{"compound": "α-Bi2SeO5", "method": "r²SCAN+rVV10", "directionally averaged hole effective mass (harmonic mean) [mₑ]": 2.013}
{"compound": "cadmium zirconium nitride (CdZrN2)", "space_group": "P3m1", "system": "on the lattice of ZnZrN2", "method": "vdW-DF3-opt1", "directionally averaged hole effective mass (harmonic mean) [mₑ]": 0.453}
{"compound": "lithium gold chloride (LiAuCl2)", "space_group": "R-3m", "method": "r²SCAN+D3(BJ)", "remark": "doubtful", "directionally averaged hole effective mass (harmonic mean) [mₑ]": 2.409}
{"compound": "PbSnS2", "space_group": "Amm2", "method": "rVV10", "directionally averaged hole effective mass (harmonic mean) [mₑ]": 0.228}
{"compound": "SrMg2Sb2O8", "space_group": "R-3", "method": "DFT-r2SCAN", "directionally averaged hole effective mass (harmonic mean) [mₑ]": 2.637}
{"compound": "C26H26S2", "space_group": "P-1", "system": "at 3 GPa", "method": "SCC-DFTB+LJ (tight binding)", "directionally averaged hole effective mass (harmonic mean) [mₑ]": 3.078}
{"compound": "C24H18NPS", "space_group": "P-1", "method": "MS-PBEl", "remark": "doubtful", "directionally averaged hole effective mass (harmonic mean) [mₑ]": 4.769}
{"compound": "RbNiO6I", "space_group": "P312", "method": "PBEsol+U", "remark": "doubtful", "directionally averaged hole effective mass (harmonic mean) [mₑ]": 3.941}
{"compound": "Zn4TeSSe2", "space_group": "P1", "method": "DFT-PBEsol", "directionally averaged hole effective mass (harmonic mean) [mₑ]": 0.259, "energy difference ΔE with respect to the Pm arrangement having 62% dissimilar-atom pairs [meV/atom]": -3.832}
{"compound": "Al5PAs2Sb2", "space_group": "I-4m2", "method": "WC", "directionally averaged hole effective mass (harmonic mean) [mₑ]": 0.214}
{"compound": "C28H12F4N4O2S2", "space_group": "P-1", "system": "at 3 GPa", "method": "r²SCAN+D3(BJ)", "remark": "doubtful: the cell isn't fully relaxed", "directionally averaged hole effective mass (harmonic mean) [mₑ]": 0.950}
{"compound": "Hg2CrAl3O8", "space_group": "R-3m", "method": "PBEsol+U", "remark": "doubtful", "directionally averaged hole effective mass (harmonic mean) [mₑ]": 0.623}
{"compound": "Rb4AuI2Cl", "space_group": "P-1", "method": "DFT-r2SCAN", "remark": "doubtful", "directionally averaged hole effective mass (harmonic mean) [mₑ]": 3.516}
{"compound": "CaAl2P2", "space_group": "P63/mmc", "method": "r²SCAN+D3(BJ)", "directionally averaged hole effective mass (harmonic mean) [mₑ]": 0.248}
{"compound": "C7H5BrO2", "space_group": "P21", "method": "rVV10", "remark": "doubtful", "directionally averaged hole effective mass (harmonic mean) [mₑ]": 2.350}
{"compound": "C12H12N2Te2", "space_group": "P-1", "method": "DFT-r2SCAN", "directionally averaged hole effective mass (harmonic mean) [mₑ]": 1.295}
{"compound": "Na-Zn-Bi compound Na4ZnBi2", "space_group": "R-3m", "method": "DFT-r2SCAN", "directionally averaged hole effective mass (harmonic mean) [mₑ]": 0.480}
{"compound": "calcium tin oxide (CaSnO3)", "space_group": "P4/mbm", "method": "DFT (LDA)", "directionally averaged hole effective mass (harmonic mean) [mₑ]": 0.963}
{"compound": "C6H8B2Te4", "space_group": "P-1", "system": "at 1 GPa", "method": "r²SCAN+D3(BJ)", "directionally averaged hole effective mass (harmonic mean) [mₑ]": 1.137}
{"compound": "magnesium carbide (MgC2)", "space_group": "P42/mnm", "system": "+0.75% biaxial strain in the (110) plane", "method": "DFT-HSE06", "remark": "doubtful", "directionally averaged hole effective mass (harmonic mean) [mₑ]": 1.329}
{"compound": "tin sulfide (SnS2)", "system": "free-standing 2D crystal, +2.4% biaxial strain in its plane", "method": "DFT-r2SCAN", "remark": "doubtful", "directionally averaged hole effective mass (harmonic mean) [mₑ]": 0.528}
{"compound": "potassium silver gold telluride (K2AgAuTe2)", "space_group": "C2/m", "method": "DFT (LDA)", "directionally averaged hole effective mass (harmonic mean) [mₑ]": 0.501}
{"compound": "yttrium iodide (YI3)", "system": "free-standing 2D crystal, on the lattice of NpI3", "method": "DFT-r2SCAN", "directionally averaged hole effective mass (harmonic mean) [mₑ]": 0.681}
{"compound": "Sc3BiTe5Se", "space_group": "P21/m", "method": "DFT-r2SCAN", "directionally averaged hole effective mass (harmonic mean) [mₑ]": 0.451}